Formula  Space group  Method  Remark  Magnetic moment per atom [μB/atom]
rhombohedral samarium monoaluminate  -  GGA-PBE  4f moments left out  0.00
CuPS3  C2221, orthorhombic  r²SCANh  -  0.00
La2SnCl2  P-3m1  r²SCAN+rVV10  -  0.00
EuPt5InP2  P4/mmm, tetragonal  r2SCAN meta-GGA  -  0.00
CoPd2Hg  I4/mmm, tetragonal  GGA-PBEsol  -  0.56
FeNbVO6  P42nm, tetragonal  r²SCAN+U  -  0.00
Na2FeO3  Fdd2, orthorhombic  r²SCAN+U  -  0.00
LuBe2F7  C2/m, monoclinic  r2SCAN meta-GGA  -  0.00
KCaMoF5  Pmmm, orthorhombic  r²SCAN+U  -  0.00
GaBS3  P61, hexagonal  HSEsol  -  0.00
SnBrF  Pnma, orthorhombic  vdW-DF-cx  -  0.00
Li3Mn2(PO4)3  P21/c, monoclinic  r²SCAN+U  the magnetic order is undecided  0.00